Relaxed structures from a DFT study of a Si vacancy near the interface of HfSiO4 on Si(001)

They can include metastable forms and reference structures, such as a clean host or a free molecule. Learned potentials proposed many of the starting structures, and made any amorphous part.

A periodic cell (H4Hf19O88Si122, charge -4), relaxed in r2SCAN:
233
Lattice="10.8885 0 0 0 10.8885 0 -1.2979 0.0441 32.6726" pbc="T T T"
O 3.604 6.795 0.027
O 9.297 1.414 0.133
O 1.263 3.914 0.086
Si 4.841 5.76 0.447
Si 5.663 10.213 0.446
Si 0.297 5.189 0.501
Si 10.395 0.336 0.722
Si 8.153 2.475 0.659
Si 2.581 7.901 0.736
Si 7.473 8.626 0.653
Si 2.332 2.86 0.792
Si 6.531 1.201 1.785
Si 9.383 4.148 1.773
Si 6.49 6.835 1.807
Si 3.901 4.133 1.934
Si 3.896 9.49 1.866
Si 9.243 9.549 1.909
Si 1.095 1.383 2.085
Si 1.157 6.699 2.091
Si 7.955 5.472 3.111
Si 5.251 2.656 3.17
Si 10.609 8.147 3.243
Si 10.638 2.817 3.328
Si 5.178 8.113 3.295
Si 2.539 10.861 3.253
Si 7.917 10.891 3.306
Si 2.574 5.411 3.411
Si 6.637 4.055 4.528
Si 3.886 1.35 4.621
Si 9.294 1.39 4.649
Si 9.265 6.787 4.611
Si 1.149 9.492 4.601
Si 6.566 9.494 4.648
Si 1.153 4.075 4.723
Si 3.896 6.795 4.743
Si -0.2 10.895 5.945
Si 2.53 2.674 6.012
Si 7.96 2.737 5.987
Si 5.292 5.399 5.969
Si 10.648 5.469 5.995
Si 7.948 8.135 5.996
Si 2.506 8.162 6.017
Si 5.226 10.884 5.99
Si 6.615 1.35 7.342
Si 3.912 4.056 7.338
Si 9.341 9.517 7.319
Si 1.164 1.319 7.373
Si 9.334 4.074 7.371
Si 1.146 6.795 7.365
Si 6.616 6.763 7.38
Si 3.884 9.516 7.38
Si -0.19 2.697 8.724
Si 5.261 2.698 8.693
Si 2.549 5.431 8.685
Si 7.988 5.422 8.739
Si 5.243 8.131 8.73
Si -0.197 8.172 8.694
Si 2.537 10.873 8.741
Si 7.998 10.878 8.689
Si 9.347 1.324 10.108
Si 3.927 1.357 10.081
Si 6.611 4.039 10.088
Si 1.22 4.056 10.076
Si 3.875 6.77 10.117
Si 9.356 6.81 10.067
Si 1.175 9.491 10.09
Si 6.639 9.518 10.075
Si -0.14 5.457 11.389
Si 8.007 8.155 11.435
Si 5.279 10.889 11.441
Si 2.603 2.712 11.463
Si 7.938 2.657 11.458
Si 5.247 5.385 11.457
Si 2.533 8.159 11.484
Si -0.141 10.86 11.461
Si 9.37 4.067 12.673
Si 1.326 1.28 12.809
Si 6.601 6.79 12.759
Si 3.93 9.542 12.819
Si 9.369 9.511 12.825
Si 6.596 1.306 12.917
Si 3.953 4.017 12.928
Si 1.183 6.775 12.855
Si -0.119 2.691 13.944
Si 7.993 5.4 14.029
Si 5.321 8.216 14.15
Si 2.588 5.443 14.227
Si -0.18 8.156 14.223
Si 7.932 10.75 14.229
Si 2.746 0.035 14.338
Si 5.253 2.619 14.423
Si 9.395 1.378 15.282
Si 1.152 4.007 15.409
Si 6.722 4.092 15.534
Si 9.17 6.836 15.463
Si 1.294 9.505 15.548
Si 3.965 6.872 15.554
Si 6.405 9.639 15.701
Si 4.061 1.331 16.145
Si -0.035 0.189 16.645
Si -0.44 5.253 16.589
Si 8.41 2.936 16.724
Si 5.741 5.877 16.687
Si 7.315 7.67 16.79
Si 2.099 2.46 16.948
Si 2.861 8.424 16.989
O 9.459 4.11 17.237
O 0.931 1.316 17.452
O 4.826 1.211 17.709
H 10.037 10.354 17.653
O 0.308 6.078 17.766
O 3.783 9.505 17.833
O 8.144 2.064 18.055
H 5.409 5.518 18.094
O 2.282 3.117 18.433
O 7.574 7.63 18.441
O 2.225 7.799 18.401
Si 4.539 1.108 19.297
Hf 0.538 7.171 19.327
O 2.953 0.685 19.595
O 9.852 8.592 19.737
O -0.411 0.534 19.819
Hf 3.193 9.423 19.763
Hf 8.744 1.806 19.903
Hf 1.384 2.124 19.927
O 9.669 5.929 19.979
O 4.912 2.495 20.068
O -0.266 3.303 20.134
O 1.209 9.324 20.101
O 7.436 0.453 20.203
O 5.113 10.645 20.179
O 4.084 5.12 20.277
Hf 8.165 7.377 20.269
O 8.178 3.694 20.449
Si -0.28 9.901 20.412
O 1.657 6.26 20.625
Si 9.578 4.445 20.694
O 3.885 7.789 20.715
Si 4.1 3.625 20.93
Si 3.23 6.298 21.01
O 2.573 3.167 21.104
O 7.501 9.08 21.163
Si 6.482 10.452 21.272
O 6.944 6.309 21.588
O 1.248 1.054 21.919
O -0.633 9.926 21.992
O 9.205 1.699 22.101
O 3.035 9.889 22.053
O 9.831 4.792 22.267
O 9.168 7.44 22.338
O 4.867 3.872 22.384
O 5.606 9.331 22.438
O 6.76 0.636 22.527
O 3.421 6.303 22.601
Si 2.546 0.397 22.716
O 3.734 1.428 22.946
Si 7.865 1.695 23.083
Hf 7.201 8.128 23.078
Hf 3.943 8.205 23.087
Hf 6.423 5.155 23.222
Si 9.529 6.099 23.187
Hf -0.304 0.43 23.258
O 7.15 3.118 23.378
O 5.628 7.06 23.761
O 1.939 8.033 23.931
O 8.124 5.91 24.01
O 1.734 0.098 24.111
Hf 4.633 2.716 24.12
O -0.083 6.22 24.157
O 8.738 0.988 24.316
O 7.705 9.17 24.629
Si 1.238 6.85 24.823
O -0.344 10.036 24.897
O 5.69 1.306 24.968
O 3.9 9.169 25.043
O 5.579 4.482 25.142
O 2.324 5.706 25.213
O 3.056 3.182 25.263
Hf 1.692 9.459 25.65
Hf 8.774 10.323 25.749
O 0.875 7.725 26.138
Si 2.51 4.412 26.162
Si 5.859 1.091 26.535
Si 4.465 9.234 26.571
O 7.383 0.676 26.935
O 9.78 1.169 26.94
O 1.062 4.227 26.915
O 5.592 8.133 26.986
O 5.008 10.698 26.969
O 5.545 2.493 27.249
Hf 5.675 4.428 27.155
O 1.153 10.627 27.163
O 3.562 4.639 27.414
O 3.111 9.094 27.432
O 8.951 9.188 27.38
O 7.604 4.68 27.705
Si 0.163 0.756 27.797
O 1.097 1.986 28.382
Si 5.772 7.64 28.547
O 5.184 6.124 28.617
Hf 8.377 1.066 28.672
Hf 0.584 4.074 28.76
O 9.549 3.178 28.869
O 7.359 7.668 28.919
Si 8.464 8.871 28.88
O 3.525 0.831 29.017
Si 8.626 4.571 28.958
O -0.943 5.581 29.036
O -0.611 0.269 29.169
Si 2.292 1.671 29.546
O 4.89 8.562 29.515
O 7.824 10.234 29.471
O 5.228 3.78 29.564
O 1.602 5.688 29.629
Hf 3.675 5.025 29.699
Hf 3.342 9.772 29.661
O 7.146 2.057 29.764
O -1.103 8.47 29.805
O 2.394 3.283 29.858
O 1.622 8.758 29.905
O 7.706 4.535 30.302
Si 6.537 3.38 30.438
Hf 0.175 6.984 30.427
O 1.58 0.631 30.575
Hf 0.185 10.066 30.738
O 3.876 10.231 31.546
O 3.974 5.368 31.577
O -0.925 6.045 31.737
O 6.154 3.167 31.98
H 6.605 8.27 31.953
O 0.414 8.4 32.055
O -1.008 10.784 32.055
H 1.731 2.208 32.358

A periodic cell (H4Hf19O88Si122, charge -4), relaxed in r2SCAN:
233
Lattice="10.8885 0 0 0 10.8885 0 -1.2979 0.0441 32.6726" pbc="T T T"
O 1.153 3.954 0.044
O 9.217 1.445 0.098
Si 4.743 5.813 0.419
Si 5.601 10.253 0.446
Si 0.21 5.244 0.474
Si 8.078 2.507 0.633
Si 7.387 8.663 0.641
Si 10.323 0.375 0.679
Si 2.52 7.933 0.732
Si 2.226 2.912 0.76
Si 9.281 4.204 1.739
Si 6.441 1.257 1.76
Si 6.376 6.888 1.788
Si 3.812 9.534 1.845
Si 3.792 4.19 1.896
Si 9.156 9.596 1.878
Si 0.994 1.438 2.057
Si 1.065 6.751 2.066
Si 5.136 2.713 3.132
Si 7.842 5.521 3.083
Si 2.433 0.026 3.221
Si 10.507 8.192 3.22
Si 7.817 0.051 3.281
Si 10.527 2.869 3.302
Si 5.083 8.174 3.288
Si 2.465 5.458 3.389
Si 6.505 4.116 4.504
Si 3.76 1.429 4.592
Si 9.17 1.456 4.628
Si 9.142 6.848 4.59
Si 1.028 9.554 4.573
Si 6.453 9.563 4.646
Si 1.029 4.134 4.707
Si 3.773 6.862 4.718
Si 10.558 0.065 5.939
Si 5.093 0.074 5.982
Si 2.402 2.743 6.01
Si 7.82 2.802 5.971
Si 5.159 5.462 5.965
Si 10.522 5.532 5.991
Si 2.372 8.229 6.002
Si 7.824 8.2 5.996
Si 6.459 1.438 7.334
Si 3.762 4.139 7.341
Si 9.199 9.59 7.321
Si 1.022 1.391 7.358
Si 9.187 4.145 7.35
Si 6.467 6.842 7.371
Si 1.003 6.879 7.355
Si 3.728 9.602 7.357
Si 7.827 0.061 8.693
Si -0.34 2.771 8.708
Si 5.104 2.78 8.704
Si 2.399 5.54 8.702
Si 7.835 5.493 8.734
Si 5.082 8.226 8.715
Si -0.334 8.254 8.711
Si 2.376 0.057 8.751
Si 3.755 1.438 10.087
Si 9.183 1.407 10.085
Si 1.05 4.144 10.055
Si 6.446 4.134 10.095
Si 3.709 6.923 10.133
Si 9.19 6.898 10.062
Si 1.017 9.575 10.133
Si 6.432 9.606 10.088
Si 7.768 2.718 11.446
Si 2.43 2.818 11.441
Si -0.315 5.534 11.379
Si 5.072 5.514 11.434
Si 7.8 8.232 11.422
Si -0.346 0.06 11.467
Si 5.082 0.089 11.485
Si 2.403 8.305 11.573
Si 9.15 4.171 12.648
Si 1.091 1.418 12.769
Si 1.015 6.846 12.833
Si 6.419 6.887 12.785
Si 9.117 9.601 12.81
Si 6.366 1.451 12.915
Si 3.836 4.105 12.858
Si 3.708 9.78 12.998
Si -0.333 2.82 13.911
Si 7.749 5.403 14.058
Si -0.444 8.185 14.126
Si 2.432 5.472 14.168
Si 5.117 8.301 14.179
Si 7.718 10.897 14.243
Si 4.904 2.618 14.382
Si 2.376 0.398 14.511
Si 9.208 1.501 15.27
Si 1.073 3.97 15.387
Si 9.097 6.75 15.4
Si 0.908 9.566 15.407
Si 6.471 4.04 15.54
Si 3.797 6.882 15.51
Si 6.499 9.427 15.777
Si -0.389 0.158 16.636
Si 1.915 2.067 16.588
Si -0.449 5.266 16.561
Si 5.571 5.881 16.689
Si 2.619 8.576 16.653
O 3.507 9.981 16.723
Si 8.285 3.036 16.775
Si 7.357 7.462 16.841
O 9.351 4.231 17.254
O 0.674 1.216 17.43
Si 4.974 10.027 17.548
O 0.385 6.208 17.626
H 9.614 10.424 17.656
O 5.258 0.747 18.034
O 2.546 2.569 18.035
O 8.168 2.106 18.103
H 5.189 5.568 18.092
O 2.39 8.192 18.282
O 7.693 7.469 18.474
Hf 0.724 7.235 19.218
Si 4.798 0.978 19.558
O 3.182 0.559 19.7
Hf 1.555 1.968 19.705
O 10.002 8.552 19.725
O -0.244 0.442 19.809
Hf 8.904 1.738 19.886
Hf 3.4 9.34 19.906
O -0.029 3.238 20.014
O 9.924 5.891 19.957
O 5.14 2.445 20.137
O 1.367 9.228 20.227
O 7.617 0.373 20.292
O 4.327 5.061 20.313
Hf 8.346 7.271 20.296
O 8.429 3.646 20.438
O 1.954 6.275 20.367
Si -0.126 9.83 20.458
O 5.275 10.612 20.547
Si 9.843 4.383 20.641
O 4.195 7.716 20.707
O 2.717 3.101 20.852
Si 4.251 3.562 20.934
Si 3.455 6.265 20.969
O 7.656 8.963 21.225
Si 6.705 10.363 21.423
O 7.128 6.185 21.598
O 1.405 0.951 21.858
O -0.536 9.871 22.021
O 9.41 1.656 22.078
O 3.218 9.79 22.1
O -0.795 4.72 22.227
O 9.352 7.339 22.326
O 4.934 3.812 22.436
O 7.004 0.549 22.648
O 3.466 6.289 22.569
O 5.817 9.233 22.603
Si 2.691 0.329 22.686
O 3.837 1.413 22.889
Si 8.095 1.667 23.085
Hf 7.384 7.984 23.131
Hf -0.127 0.393 23.248
Hf 6.605 5.018 23.222
Si 9.721 5.996 23.166
Hf 4.125 8.126 23.17
O 7.403 3.102 23.32
O 5.773 6.916 23.776
O 8.308 5.818 23.991
O 2.077 8.011 23.97
O 1.893 0.06 24.097
Hf 4.588 2.71 24.172
O 0.081 6.148 24.166
O 8.963 0.998 24.33
O 7.913 9.085 24.633
Si 1.364 6.832 24.846
O -0.19 10.016 24.911
O 5.707 1.322 24.961
O 5.661 4.375 25.14
O 4.031 9.13 25.066
O 2.464 5.702 25.246
O 3.016 3.14 25.303
Hf 1.788 9.442 25.668
Hf 8.912 10.303 25.742
Si 2.544 4.404 26.2
O 0.968 7.705 26.152
Si 5.939 1.081 26.518
Si 4.561 9.228 26.598
O 7.472 0.665 26.873
O -1.027 1.171 26.928
O 1.089 4.278 26.935
O 5.689 8.138 27.016
O 5.085 10.701 26.983
Hf 5.731 4.401 27.18
O 1.236 10.628 27.18
O 5.64 2.468 27.266
O 3.617 4.601 27.43
O 3.192 9.088 27.439
O 9.026 9.173 27.377
O 7.649 4.694 27.72
Si 0.237 0.763 27.796
O 1.152 2.009 28.378
Hf 8.432 1.081 28.639
O 5.218 6.139 28.625
Si 5.832 7.644 28.58
Hf 0.619 4.094 28.781
O 9.587 3.184 28.869
Si 8.522 8.877 28.875
O 3.551 0.838 29.029
Si 8.668 4.579 28.976
O 7.419 7.671 28.952
O -0.903 5.586 29.061
O -0.566 0.285 29.155
O 7.869 10.25 29.43
O 5.271 3.797 29.518
O 4.94 8.575 29.532
Si 2.328 1.689 29.562
O 1.642 5.709 29.626
O 7.187 2.059 29.737
Hf 3.704 5.043 29.697
Hf 3.375 9.775 29.656
O -1.05 8.495 29.806
O 2.435 3.301 29.874
O 1.649 8.785 29.931
O 7.739 4.526 30.313
Si 6.561 3.374 30.41
Hf 0.225 7.02 30.461
O 1.59 0.678 30.596
Hf 0.197 10.112 30.756
O 3.856 10.26 31.536
O 3.954 5.411 31.574
O -0.962 6.121 31.727
O 6.103 3.173 31.931
H 6.519 8.304 31.942
O -1.056 10.848 32.016
O 0.361 8.474 32.065
H 1.622 2.259 32.327
O 2.175 6.848 32.602

A periodic cell (H4Hf19O88Si122, charge -3, net moment 1 μB), relaxed in r2SCAN:
233
Lattice="10.8885 0 0 0 10.8885 0 -1.2979 0.0441 32.6726" pbc="T T T"
O 9.31 1.408 0.149
O 1.273 3.912 0.09
O 3.638 6.795 0.077
Si 4.868 5.746 0.441
Si 5.663 10.209 0.423
Si 0.306 5.189 0.487
Si 7.484 8.623 0.638
Si 10.407 0.323 0.719
Si 8.162 2.473 0.654
Si 2.588 7.9 0.725
Si 2.343 2.854 0.782
Si 6.537 1.199 1.775
Si 9.39 4.147 1.767
Si 6.509 6.835 1.805
Si 3.913 4.122 1.93
Si 3.897 9.495 1.86
Si 9.245 9.543 1.907
Si 1.106 1.379 2.079
Si 1.162 6.699 2.082
Si 7.957 5.464 3.116
Si 5.264 2.651 3.174
Si 10.619 8.146 3.248
Si 10.648 2.815 3.322
Si 5.186 8.115 3.292
Si 2.543 10.854 3.258
Si 7.916 10.887 3.301
Si 2.576 5.404 3.405
Si 6.643 4.05 4.532
Si 3.891 1.347 4.617
Si 9.297 1.389 4.637
Si 9.268 6.784 4.606
Si 1.156 9.488 4.605
Si 6.571 9.492 4.644
Si 1.159 4.07 4.718
Si 3.899 6.792 4.73
Si -0.197 10.89 5.943
Si 2.529 2.676 6.01
Si 7.962 2.733 5.986
Si 5.296 5.395 5.966
Si -0.23 5.458 5.991
Si 7.944 8.135 5.993
Si 2.508 8.159 6.016
Si 5.234 10.873 5.99
Si 6.617 1.346 7.342
Si 3.913 4.056 7.337
Si 9.339 9.516 7.317
Si 1.163 1.318 7.372
Si 9.335 4.071 7.371
Si 1.147 6.792 7.363
Si 6.616 6.761 7.38
Si 3.883 9.514 7.381
Si -0.189 2.697 8.729
Si 5.262 2.697 8.694
Si 2.545 5.425 8.688
Si 7.984 5.416 8.741
Si 5.246 8.131 8.736
Si -0.195 8.17 8.694
Si 2.533 10.869 8.743
Si 7.995 10.872 8.693
Si 9.345 1.322 10.108
Si 3.925 1.355 10.08
Si 6.609 4.036 10.09
Si 1.22 4.053 10.08
Si 3.873 6.767 10.115
Si 9.355 6.807 10.065
Si 1.173 9.489 10.092
Si 6.638 9.516 10.08
Si -0.141 5.454 11.396
Si 8.005 8.151 11.442
Si 5.275 10.887 11.448
Si 2.602 2.709 11.472
Si 7.935 2.653 11.465
Si 5.244 5.381 11.462
Si 2.529 8.156 11.489
Si -0.143 10.857 11.469
Si 9.367 4.066 12.678
Si 1.321 1.278 12.817
Si 6.598 6.787 12.764
Si 3.926 9.54 12.825
Si 9.364 9.509 12.832
Si 6.59 1.305 12.924
Si 3.949 4.017 12.937
Si 1.18 6.774 12.861
Si -0.124 2.69 13.952
Si 7.989 5.398 14.036
Si 2.584 5.443 14.236
Si -0.184 8.154 14.229
Si 5.316 8.212 14.156
Si 7.925 10.748 14.235
Si 2.743 0.033 14.348
Si 5.248 2.618 14.432
Si 9.387 1.377 15.286
Si 1.146 4.008 15.415
Si 6.716 4.092 15.541
Si 9.163 6.836 15.468
Si 3.96 6.872 15.561
Si 1.287 9.502 15.553
Si 6.398 9.638 15.705
Si 4.056 1.334 16.157
Si -0.044 0.186 16.646
Si -0.443 5.256 16.596
Si 8.405 2.936 16.731
Si 5.735 5.877 16.694
Si 7.31 7.67 16.798
Si 2.091 2.458 16.955
Si 2.855 8.424 16.999
O 9.455 4.112 17.235
O 0.925 1.313 17.439
O 4.823 1.212 17.708
H 10.027 10.352 17.653
O 0.305 6.089 17.764
O 3.774 9.512 17.831
O 8.138 2.062 18.056
H 5.402 5.517 18.101
O 2.271 3.119 18.433
O 7.569 7.636 18.442
O 2.225 7.795 18.406
Si 4.535 1.112 19.3
Hf 0.534 7.176 19.334
O 2.948 0.692 19.594
O 9.849 8.598 19.736
O -0.413 0.54 19.818
Hf 3.19 9.429 19.771
Hf 8.74 1.809 19.908
Hf 1.381 2.134 19.943
O 9.667 5.934 19.977
O 4.909 2.503 20.061
O -0.269 3.309 20.137
O 1.206 9.327 20.096
O 7.431 0.458 20.205
O 5.109 10.651 20.179
O 4.082 5.127 20.273
Hf 8.164 7.383 20.275
O 8.175 3.699 20.446
Si -0.283 9.907 20.411
O 1.653 6.264 20.629
Si 9.573 4.45 20.696
O 3.881 7.794 20.719
Si 4.101 3.634 20.927
Si 3.227 6.301 21.011
O 2.574 3.178 21.108
O 7.498 9.086 21.165
Si 6.479 10.457 21.275
O 6.942 6.316 21.586
O 1.248 1.061 21.918
O -0.632 9.932 21.992
O 3.031 9.893 22.048
O 9.202 1.704 22.1
O 9.823 4.798 22.268
O 9.166 7.446 22.336
O 4.87 3.878 22.379
O 5.602 9.337 22.44
O 6.756 0.642 22.529
O 3.42 6.304 22.602
Si 2.546 0.401 22.713
O 3.736 1.43 22.94
Si 7.863 1.7 23.084
Hf 7.198 8.132 23.08
Hf 3.941 8.206 23.087
Hf 6.423 5.161 23.219
Si 9.527 6.105 23.188
Hf -0.305 0.437 23.257
O 7.147 3.123 23.38
O 5.624 7.065 23.76
O 1.935 8.037 23.928
O 8.12 5.922 24.009
O 1.733 0.103 24.108
Hf 4.636 2.718 24.111
O -0.084 6.223 24.158
O 8.738 0.993 24.315
O 7.7 9.175 24.632
Si 1.238 6.853 24.822
O -0.342 10.04 24.897
O 5.689 1.309 24.968
O 5.578 4.487 25.138
O 3.889 9.17 25.051
O 2.326 5.71 25.213
O 3.063 3.185 25.261
Hf 1.683 9.464 25.64
Hf 8.771 10.327 25.744
O 0.879 7.728 26.139
Si 2.513 4.412 26.157
Si 5.858 1.095 26.534
Si 4.466 9.236 26.572
O 7.383 0.679 26.933
O 9.782 1.171 26.939
O 1.064 4.225 26.909
O 5.593 8.135 26.988
O 5.009 10.701 26.971
Hf 5.678 4.43 27.141
O 1.156 10.622 27.17
O 5.55 2.497 27.253
O 3.562 4.638 27.416
O 8.949 9.196 27.379
O 3.122 9.095 27.452
O 7.605 4.683 27.7
Si 0.164 0.754 27.793
O 1.097 1.985 28.382
Si 5.773 7.637 28.545
O 5.188 6.119 28.613
Hf 8.377 1.067 28.667
Hf 0.586 4.071 28.751
O 9.55 3.184 28.866
O 7.359 7.669 28.92
Si 8.458 8.876 28.875
O 3.523 0.826 29.019
Si 8.624 4.574 28.951
O -0.944 5.587 29.031
O -0.612 0.269 29.169
Si 2.292 1.67 29.544
O 4.891 8.55 29.524
O 7.821 10.238 29.472
O 5.225 3.774 29.575
O 1.6 5.689 29.627
Hf 3.34 9.759 29.627
Hf 3.679 5.021 29.684
O 7.154 2.057 29.772
O -1.108 8.473 29.801
O 2.394 3.283 29.857
O 1.611 8.754 29.889
O 7.707 4.54 30.298
Si 6.542 3.382 30.435
Hf 0.163 6.98 30.395
O 1.575 0.636 30.579
Hf 0.191 10.066 30.724
O 3.871 10.222 31.535
O 3.98 5.366 31.572
O -0.92 6.043 31.729
H 6.622 8.261 31.943
O 6.166 3.17 31.983
O 0.436 8.382 32.041
O -1 10.759 32.062
H 1.743 2.199 32.352

A periodic cell (H4Hf19O88Si122, charge -3, net moment 1 μB), relaxed in r2SCAN:
233
Lattice="10.8885 0 0 0 10.8885 0 -1.2979 0.0441 32.6726" pbc="T T T"
O 3.551 6.83 0.043
O 9.236 1.45 0.141
O 1.165 3.96 0.084
Si 4.791 5.795 0.445
Si 5.596 10.261 0.447
Si 0.22 5.255 0.479
Si 8.09 2.516 0.644
Si 10.339 0.369 0.702
Si 2.529 7.944 0.741
Si 7.398 8.672 0.656
Si 2.24 2.913 0.783
Si 6.446 1.266 1.768
Si 9.289 4.214 1.753
Si 6.405 6.897 1.82
Si 3.808 4.185 1.924
Si 3.811 9.557 1.867
Si 9.159 9.605 1.901
Si 1.004 1.441 2.08
Si 1.07 6.76 2.079
Si 7.849 5.519 3.113
Si 5.155 2.713 3.16
Si 10.514 8.204 3.238
Si 2.434 0.028 3.256
Si 7.816 0.06 3.292
Si 10.534 2.879 3.313
Si 5.081 8.177 3.303
Si 2.47 5.464 3.403
Si 6.513 4.119 4.526
Si 3.769 1.43 4.607
Si 9.17 1.465 4.63
Si 9.147 6.855 4.596
Si 1.027 9.56 4.595
Si 6.455 9.569 4.645
Si 1.035 4.141 4.71
Si 3.772 6.866 4.73
Si 10.553 0.072 5.936
Si 5.098 0.068 5.981
Si 2.401 2.754 6.007
Si 7.824 2.803 5.978
Si 5.161 5.466 5.965
Si 10.527 5.532 5.981
Si 2.369 8.233 6.005
Si 7.82 8.204 5.989
Si 6.463 1.435 7.339
Si 3.762 4.152 7.346
Si 9.189 9.598 7.322
Si 1.021 1.394 7.351
Si 9.188 4.152 7.352
Si 6.47 6.844 7.37
Si 0.999 6.881 7.355
Si 3.725 9.606 7.358
Si 2.371 0.059 8.738
Si 7.819 0.059 8.694
Si -0.339 2.773 8.696
Si 5.102 2.782 8.696
Si 2.39 5.543 8.7
Si 7.833 5.494 8.727
Si 5.08 8.228 8.704
Si -0.342 8.255 8.698
Si 1.048 4.141 10.046
Si 3.748 1.438 10.071
Si 9.179 1.411 10.07
Si 6.446 4.134 10.082
Si 3.71 6.926 10.122
Si 9.186 6.899 10.051
Si 1.011 9.577 10.114
Si 6.423 9.605 10.081
Si 7.765 2.716 11.436
Si 2.428 2.815 11.432
Si -0.32 5.53 11.366
Si 5.067 5.511 11.422
Si 7.794 8.23 11.412
Si -0.355 0.053 11.451
Si 5.07 0.096 11.478
Si 2.386 8.315 11.567
Si 9.141 4.174 12.639
Si 1.078 1.415 12.751
Si 1.012 6.837 12.82
Si 6.411 6.888 12.773
Si 9.107 9.599 12.8
Si 6.36 1.451 12.907
Si 3.836 4.101 12.851
Si 3.7 9.794 13.006
Si -0.345 2.817 13.9
Si 7.74 5.402 14.048
Si -0.457 8.167 14.104
Si 2.431 5.465 14.157
Si 5.11 8.301 14.176
Si 7.705 10.89 14.228
Si 4.904 2.621 14.38
Si 2.325 0.363 14.496
Si 9.193 1.491 15.252
Si 1.079 3.954 15.372
Si 9.099 6.732 15.39
Si 0.886 9.534 15.401
Si 6.472 4.04 15.532
Si 3.79 6.876 15.503
Si 6.498 9.42 15.769
Si -0.413 0.137 16.613
Si 1.907 2.044 16.567
Si -0.441 5.251 16.56
Si 5.571 5.878 16.685
Si 2.611 8.57 16.651
O 3.5 9.976 16.704
Si 8.284 3.024 16.771
Si 7.365 7.455 16.839
O 9.355 4.216 17.242
O 0.664 1.192 17.379
Si 4.964 10.022 17.539
O 0.387 6.203 17.616
H 9.597 10.413 17.644
O 5.257 0.737 18.025
O 2.544 2.53 18.009
O 8.168 2.094 18.095
H 5.186 5.564 18.086
O 2.382 8.192 18.275
O 7.699 7.465 18.468
Hf 0.722 7.224 19.22
Si 4.804 0.972 19.553
O 3.187 0.555 19.698
Hf 1.565 1.965 19.714
O 10.005 8.549 19.719
O -0.235 0.438 19.795
Hf 8.909 1.731 19.882
Hf 3.399 9.336 19.908
O -0.019 3.236 20.009
O 9.93 5.888 19.951
O 5.148 2.441 20.128
O 1.37 9.216 20.229
O 7.622 0.369 20.289
O 4.338 5.06 20.307
Hf 8.347 7.268 20.296
O 8.438 3.641 20.426
O 1.963 6.27 20.359
Si -0.123 9.827 20.452
O 5.281 10.604 20.539
Si 9.849 4.379 20.637
O 4.204 7.713 20.692
O 2.728 3.102 20.84
Si 4.264 3.561 20.927
Si 3.465 6.264 20.963
O 7.658 8.96 21.222
Si 6.708 10.36 21.422
O 7.131 6.182 21.593
O 1.41 0.95 21.845
O -0.536 9.874 22.014
O 9.413 1.655 22.07
O 3.222 9.787 22.095
O -0.792 4.718 22.222
O 9.356 7.336 22.318
O 4.939 3.81 22.432
O 7.006 0.551 22.644
O 3.473 6.294 22.563
O 5.82 9.232 22.603
Si 2.694 0.327 22.678
O 3.836 1.413 22.881
Si 8.098 1.669 23.079
Hf 7.389 7.983 23.131
Hf -0.127 0.395 23.242
Hf 6.61 5.017 23.22
Si 9.726 5.995 23.162
Hf 4.13 8.126 23.176
O 7.41 3.105 23.314
O 5.777 6.916 23.777
O 8.311 5.821 23.986
O 2.08 8.013 23.971
O 1.891 0.061 24.087
Hf 4.58 2.711 24.167
O 0.084 6.149 24.163
O 8.967 1.001 24.324
O 7.916 9.087 24.631
Si 1.365 6.834 24.846
O -0.189 10.021 24.911
O 5.698 1.329 24.964
O 5.658 4.375 25.139
O 4.026 9.134 25.074
O 3.014 3.143 25.308
O 2.466 5.707 25.252
Hf 1.782 9.447 25.663
Hf 8.909 10.31 25.738
Si 2.542 4.407 26.204
O 0.968 7.71 26.151
Si 5.934 1.087 26.52
Si 4.558 9.233 26.604
O 7.47 0.674 26.868
O -1.029 1.177 26.933
O 1.087 4.281 26.938
O 5.681 8.137 27.024
O 5.086 10.705 26.99
Hf 5.726 4.404 27.171
O 1.233 10.63 27.185
O 5.641 2.472 27.276
O 3.612 4.6 27.44
O 9.018 9.185 27.379
O 3.193 9.096 27.453
O 7.642 4.701 27.718
Si 0.234 0.764 27.8
O 1.147 2.01 28.387
Hf 8.426 1.088 28.635
O 5.214 6.135 28.633
Si 5.824 7.642 28.586
Hf 0.616 4.096 28.781
O 9.585 3.199 28.869
Si 8.504 8.89 28.873
O 3.543 0.836 29.045
Si 8.66 4.589 28.972
O 7.411 7.678 28.957
O -0.912 5.602 29.056
O -0.571 0.289 29.163
O 7.855 10.262 29.431
O 5.263 3.794 29.541
O 4.931 8.566 29.545
Si 2.321 1.692 29.572
O 1.632 5.716 29.64
Hf 3.368 9.767 29.645
Hf 3.705 5.042 29.703
O 7.195 2.067 29.751
O -1.07 8.507 29.81
O 2.428 3.306 29.883
O 1.631 8.791 29.915
O 7.736 4.54 30.313
Si 6.565 3.382 30.418
Hf 0.192 7.021 30.423
O 1.577 0.691 30.614
Hf 0.198 10.117 30.755
O 3.845 10.245 31.545
O 3.959 5.404 31.591
O -0.952 6.114 31.726
O 6.121 3.181 31.945
H 6.52 8.309 31.956
O -1.047 10.821 32.045
O 0.395 8.448 32.054
H 1.639 2.256 32.354
